Simulation summary

Formula	Case	Functional	Remark	O K-edge absorption onset shift relative to the same atom without the defect [eV]	ΔE$_{centroid}$ (O K-edge XAS, relative to the same atom without the defect) [eV]
a-InGaZnO$_{4}$	O atom (neighbours Ga at 1.85 Å (which has 4 O), In at 2.09 Å (5 O), In at 2.23 Å (5 O); 2.83 Å from the defect) at an O vacancy (charge +2; the missing O was bonded to 3 In and 1 Ga; nearest metals In at 2.2 Å, Ga at 2.2 Å, In at 2.4 Å, In at 2.9 Å and Zn at 3.5 Å)	r2SCAN with a full core hole	such values missed their lab check; a learned potential made the glass	-0.10	0.19